Calculated properties

## C6H4F4Br2P2 (No. 2), at 1.5 GPa
HSE06+D3 results
computed smallest direct gap: 3.820 eV

## NbMo3S3Se5 (No. 156), at 1 GPa
rev-vdW-DF2 results
density of states within about 0.4 eV of the Fermi level: 0.250 states/eV per atom

## Sc3CoGaAl2SnGe (Ima2)
DFT-PBEsol results
volume: 17.4 Å³/atom

## Rb2CuNiCl6 (P-3m1), +2% biaxial strain in the (0001) plane, other dimensions held
MGGAC results
remark: doubtful: the average over energy may be far from the value at the Fermi level itself, and can even change the other way
density of states within about 0.2 eV of the Fermi level: 0.508 states/eV per atom

## CaTiN2 (No. 122)
MS1 results
remark: doubtful
electron effective mass: 1.51 m_e

## In2BiSb (P-4m2)
DFT-PBEsol results
computed band gap: 0.00 eV

## SnTe (No. 139)
SCAN results
computed band gap: 0.00 eV
measured: SnTe (NaCl type, Fm-3m): band gap 0.18 eV (300 K)

## PbO2 (No. 62), ε_biax = +1.5% in the (010) plane, all other strains zero
DFT-r2SCAN results
mean in-plane stress, positive in tension: 3.300 GPa